DFT results

With MS1, we obtain for Hf3TiCN3 (space group I4mm) (remark: doubtful: it includes the strain energy of another functional's geometry) an energy of formation of -1.58 eV/atom.
Calculations on TaVMoP3 (space group Cm, no. 8) with PET-MAD-S 1.6 (machine-learned potential) yield an energy of formation of -0.85 eV/atom.
With hybrid DFT (HSE06), we obtain for RaSrMgMoO6 (space group F-43m, no. 216) an energy of formation of -2.59 eV/atom.
Calculations on Hg7SeTe6 (space group R3m, no. 160) with rVV10 (remark: doubtful: it includes the strain energy of another functional's geometry) yield an energy of formation of -0.04 eV/atom.
With DFT-PBEsol, we obtain for La4CuGa (space group P4/mmm, no. 123) an energy of formation of -0.19 eV/atom.
With DFT-PBEsol, we obtain for Ti2AgB2 (space group Cmmm, no. 65) an energy of formation of -0.64 eV/atom.
With PET-OMat-S (machine-learned potential), we obtain for Ca2La4Pd3Pt3 (space group I4/mmm, no. 139) an energy of formation of -0.90 eV/atom.
With MS1, we obtain for SrPbCl4 (space group P4/mmm) an energy of formation of -1.89 eV/atom.
With r²SCAN+SOC, we obtain for YPt3Ga4 (space group P4/mmm, no. 123) an energy of formation of -0.84 eV/atom.
With DFT-PBEsol, we obtain for FrCs3Br4Cl4 (space group Amm2, no. 38) an energy of formation of -1.46 eV/atom.
With r²SCAN+D3(BJ), we obtain for Mg3CdS3Se (space group Cm, no. 8) (remark: doubtful: it includes the strain energy of another functional's geometry) an energy of formation of -1.44 eV/atom.
With DFT-PBEsol, we obtain for MgZn2Se3 (space group Imm2, no. 44) an energy of formation of -0.84 eV/atom.
Calculations on ZnSiSe3 (space group R-3, no. 148) with SCAN+rVV10 yield an energy of formation of -0.41 eV/atom.
Calculations on Hf2ZrCN (space group R3m, no. 160) with hybrid DFT (HSE06) (remark: doubtful: it includes the strain energy of another functional's geometry) yield an energy of formation of -1.21 eV/atom.
Calculations on YAgZnAl2 (space group I4mm, no. 107) with DFT (r2SCAN) yield an energy of formation of -0.41 eV/atom.
With hybrid DFT (HSE06), we obtain for Pb4Cd2S3Se3 (space group C2/m, no. 12) an energy of formation of -0.58 eV/atom.